Simulation summary

crystal & symmetry & method & result & experiment \\
\hline
monoclinic RbHgCrO$_4$ & C2/m & r2SCAN+rVV10 & volumetric mass density 5.60 g/cm3; energy relative to competing phases 6 meV/atom; crystal binding energy relative to isolated atoms 4.10 eV atom⁻¹ & - \\
chalcostibite copper antimony disulphide & Pnma & r2SCAN+D4 & volumetric mass density 5.03 g/cm3; energy relative to competing phases 3 meV/atom & density = 4.95 g/cm³ (chalcostibite, natural mineral) \\
cubic Y$_3$Th$_{12}$P$_{16}$ & Im$\bar{3}$m & r2SCAN meta-GGA & volumetric mass density 7.38 g/cm3; crystal binding energy relative to isolated atoms 6.14 eV atom⁻¹; density of states at the Fermi level 0.353 per eV per atom & - \\
tetragonal NaLiZnS$_2$ & I$\bar{4}$m2 & r2SCAN meta-GGA & volumetric mass density 2.82 g/cm3; crystal binding energy relative to isolated atoms 3.19 eV atom⁻¹ & NaLiZnS2 (P-3m1): density = 2.885 g/cm³ (calculated from X-ray cell) \\
cubic LiAgTe & F$\bar{4}$3m & r2SCAN+rVV10 & volumetric mass density 5.67 g/cm3 & - \\
orthorhombic CdP$_2$ (cadmium diphosphide) & Pna2$_1$ & r2SCAN+rVV10 & volumetric mass density 4.18 g/cm3; energy relative to competing phases -28 meV/atom; crystal binding energy relative to isolated atoms 2.98 eV atom⁻¹ & density = 4.19 g/cm³ (α, single crystal, directly measured density) \\
orthorhombic Li$_3$FeN$_2$ (lithium nitridoferrate(III)) & Ibam & r2SCAN meta-GGA & volumetric mass density 3.16 g/cm3; energy relative to competing phases -75 meV/atom; crystal binding energy relative to isolated atoms 3.73 eV atom⁻¹ & - \\
monoclinic SrHg$_3$Bi & Cm & r2SCAN meta-GGA & volumetric mass density 9.95 g/cm3; crystal binding energy relative to isolated atoms 1.47 eV atom⁻¹; density of states at the Fermi level 0.19 per eV per atom & - \\
ScZrN2 & P42/mmc & r2SCAN meta-GGA & volumetric mass density 5.83 g/cm3; energy relative to competing phases -6 meV/atom; crystal binding energy relative to isolated atoms 6.93 eV atom⁻¹; density of states at the Fermi level 0.23 per eV per atom & - \\
AgSbCl6 & R-3 & r2SCAN+rVV10 & volumetric mass density 3.70 g/cm3; energy relative to competing phases 16 meV/atom; crystal binding energy relative to isolated atoms 2.60 eV atom⁻¹ & - \\
hexagonal LaPtPb & P$\bar{6}$2m & r2SCAN meta-GGA & volumetric mass density 11.95 g/cm3; energy relative to competing phases -46 meV/atom; density of states at the Fermi level 0.39 per eV per atom & - \\
orthorhombic Ac$_2$Ge$_2$O$_7$ & Cmc2$_1$ & r2SCAN meta-GGA & volumetric mass density 8.15 g/cm3; energy relative to competing phases 88 meV/atom; crystal binding energy relative to isolated atoms 5.88 eV atom⁻¹ & - \\